DFT results

1. UNi4Zn (F-43m), Lu substituting for U, 1 in 4: DFT (r2SCAN) substitution energy E_sub -1.1 eV